Calculated properties

In4SbAs3 (P-43m) was studied in optB88-vdW (remark: doubtful: the k-mesh, or the interpolation on it, may be too coarse), where its Debye temperature from elastic constants equals 188.0 K.
Within HSE06@PBE, a 2D slab of InGaSe2 (No. 31) (2L) is found to have a calculated Eg of 1.82 eV.
Within GFN1-xTB (tight binding), SnSi5C6 (P3m1) is found to have a bulk modulus B of 201 GPa.
Within PET-MAD-S 1.6 (machine-learned potential), the point defect V(Zr)^{×} in TiP-type zirconium monoarsenide (As-rich case, periodic cell with 32 atoms) is found to have a formation energy of -0.06 eV.
Within hybrid DFT (HSE06), a (11-20) slab of ScAlN2 (No. 156) (10.0 Å slab) is found to have an E_vac − E_CBM of 1.74 eV.
Ba2RuSnO6 (No. 123) was studied in DFT (PBEsol) (remark: doubtful), where its maximum spin magnetic moment on a single atom equals 0.177 μ_B.
Within DFT (PBE), TiCu6Ga (No. 123) is found to have an average DOS within approximately ±0.4 eV of the Fermi level of 0.654 states/eV per atom.
A (100) slab of matlockite-type barium hydride chloride (10.9 Å slab) was studied in revTPSS, where its IP equals 4.74 eV.
Pt4Pd (C2/m) was studied in DFT (PBE) (remark: doubtful), where its average DOS within approximately ±0.4 eV of the Fermi level equals 1.572 states/eV per atom.
A (010) slab of In2GaSb2As (No. 44) (13.3 Å slab) was studied in r2SCAN+D4 (remark: doubtful: it includes the strain energy of another functional's geometry), where its specific surface energy equals 0.56 J m⁻².
InAlSb2 (R3m) was studied in DFT (PBE), where its calculated widest gap in the density of states around EF equals 0.499 eV and its calculated gap between the highest occupied and lowest unoccupied levels equals 0.499 eV.
Within AM05, the point defect Hf(Cr) in chromium dihydride (No. 225) (site fraction 1/8) (remark: not the ground state; doubtful: it includes the strain energy of another functional's geometry) is found to have an energy of substitution of -1.46 eV.